DFT results

compound; space group; theory; ΔE_mix vs. F-43m BP and F-43m BAs [meV per atom]
AsB2P; P-4m2, tetragonal; DFT (LDA); 13.74